Computed values

Al$_{2}$InLuAs$_{4}$ in P4/mmm, No. 123
functional: DFT (PBEsol)
formation energy from the elements: -0.40 eV/atom

Al$_{8}$Se$_{5}$S$_{3}$ in P3m1, No. 156
functional: DFT-LDA
calculated lowest direct band-gap energy E$_{dir}$: 2.067 eV